First-principles data

CsKCoH3 (Pnnm) was studied in DFT-r2SCAN (remark: the magnetic order is undecided), where its magnetic moment equals 0.19 μB per atom.
Within DFT-r2SCAN, Cu2ZrO3 (I4/mmm) is found to have a magnetic moment of 0.00 μB per atom.
La3As4 (Cm) was studied in r2SCAN+rVV10, where its magnetic moment equals 0.00 μB per atom.
CoCrZrO5 (Cc) was studied in r2SCAN+U, where its magnetic moment equals 0.12 μB per atom.
LiFeSeS (Pna21) was studied in r2SCAN+rVV10, where its magnetic moment equals 0.00 μB per atom.
Within DFT-r2SCAN, Mo2CrB6 (R-3m) is found to have a magnetic moment of 0.00 μB per atom.
NaNbO3 (Pbcm) was studied in DFT-r2SCAN, where its magnetic moment equals 0.00 μB per atom.
SrScF5 (C2/c) was studied in DFT-r2SCAN, where its magnetic moment equals 0.00 μB per atom.
Within r2SCAN+rVV10, Sb2SiSe7 (P31m) is found to have a magnetic moment of 0.00 μB per atom.
Li2HfTeO6 (R3) was studied in r2SCAN+rVV10, where its magnetic moment equals 0.00 μB per atom.
Within r2SCAN+U, Cu4MnFe3In8O20 (Pmm2) is found to have a magnetic moment of 0.00 μB per atom.
Within r2SCAN+rVV10, Sc2Sn3N4 (R3m) is found to have a magnetic moment of 0.00 μB per atom.